r2SCAN gives ordered Rb₀.₅K₀.₅N₃ in I422 a polycrystalline transverse sound velocity of 2.182 km s⁻¹ and a Debye temperature from elastic constants of 278.9 K.
PBEsol gives SnTiO3 in P21/m a polycrystalline transverse sound velocity of 2.335 km s⁻¹ and a Debye temperature from elastic constants of 318.8 K.
PBEsol gives Fe₆MnGe₆ in P6/mmm a polycrystalline transverse sound velocity of 3.147 km s⁻¹ and a Debye temperature from elastic constants of 447.7 K.
PET-OMat-S (machine-learned potential) gives Cu₆Pt₅Pd₂NiCo₂ in P1 a polycrystalline transverse sound velocity of 2.053 km s⁻¹ and a Debye temperature from elastic constants of 289.5 K.
PBEsol predicts that ordered Ga₀.₂₅Al₀.₇₅As₀.₅Sb₀.₅ in Cm has a polycrystalline transverse sound velocity of 2.786 km s⁻¹ and a Debye temperature from elastic constants of 312.2 K.
EAM (force field) gives Co₆WTa₃ in P1 (remark: doubtful: it relaxed to a cell whose proportions differ from the given one's by over 8%) a polycrystalline transverse sound velocity of 2.268 km s⁻¹ and a Debye temperature from elastic constants of 320.2 K.
MACE-MPA-0 (machine-learned potential) predicts that Hf3Sc3Ru4Ni2 in I4/mmm has a polycrystalline transverse sound velocity of 2.704 km s⁻¹ and a Debye temperature from elastic constants of 352.5 K.
PET-OMat-S (machine-learned potential) gives NdLa₃Te₄Cl₄ in I4mm a polycrystalline transverse sound velocity of 2.078 km s⁻¹ and a Debye temperature from elastic constants of 226.2 K.
PBEsol gives CaCs₂Se₂ in Ibam a polycrystalline transverse sound velocity of 1.189 km s⁻¹ and a Debye temperature from elastic constants of 116.1 K.
MACE-MPA-0 (machine-learned potential) gives CrFeCo4 in P-1 a polycrystalline transverse sound velocity of 3.244 km s⁻¹ and a Debye temperature from elastic constants of 485.8 K.
PBEsol predicts that Al₄Cu₃Co in P4/mmm has a polycrystalline transverse sound velocity of 3.424 km s⁻¹ and a Debye temperature from elastic constants of 490.3 K.
MACE-MPA-0 (machine-learned potential) predicts that Rh₅Co₃Cr in Imm2 has a polycrystalline transverse sound velocity of 3.419 km s⁻¹ and a Debye temperature from elastic constants of 481.7 K.
PBEsol gives FeCo7 in P-6m2 a polycrystalline transverse sound velocity of 3.212 km s⁻¹ and a Debye temperature from elastic constants of 489.4 K.
EAM (force field) predicts that Ni₂Pt₇Cu₅W₂ in I-42m (remark: doubtful: it relaxed to a cell whose proportions differ from the given one's by over 8%) has a polycrystalline transverse sound velocity of 1.645 km s⁻¹ and a Debye temperature from elastic constants of 232.7 K.
PBEsol gives Cu₃AgNi in R3m a polycrystalline transverse sound velocity of 2.442 km s⁻¹ and a Debye temperature from elastic constants of 353.8 K.
PET-MAD-S 1.6 (machine-learned potential) gives PtLa₄SeTeS in Imma a polycrystalline transverse sound velocity of 2.032 km s⁻¹ and a Debye temperature from elastic constants of 219.6 K.